DFT results

an N dangling bond (backed by two Ga and one Al) near the interface of Si3N4 on the polar faces of Al0.25Ga0.75N, 1.0 Å into the Al0.25Ga0.75N from interface 2, the N face, (000-1), of Al0.25Ga0.75N against Si3N4, total charge 0, reaction: N-H + H′2 → N-H′ + HH′; HSE06 (remark: one path at one site in one model; an end point may not be fully relaxed; not checked against measurements); energy of the reaction's starting structure, taking the isolated uncharged passivated site plus H2 in vacuum as zero 0.88 eV